formula, space group, case, functional, workfunction [eV]
RuCo₄La, "Cmmm, no. 65", (110) facet, r²SCAN, 2.74